First-principles data

1. Bi₃SbTe₆ [No. 166], sulfur at the tellurium position, an ordered alloy, on the 6c site with 3 Bi neighbours at a mean 3.07 Å, with the pure elements as reservoirs: rev-vdW-DF2 with HSE06 band edges (remark: not checked against measurements) energy of defect formation with the Fermi level at the gap centre -0.06 eV, most stable charge state with the Fermi level at midgap 0.00 e
2. ordered Mg₀.₂₅Zn₀.₇₅Se [No. 215], gold at the magnesium position, an ordered alloy, with the pure elements as reservoirs: rev-vdW-DF2 with HSE06 band edges (remark: not checked against measurements) energy of defect formation with the Fermi level at the gap centre 3.44 eV, most stable charge state with the Fermi level at midgap -1 e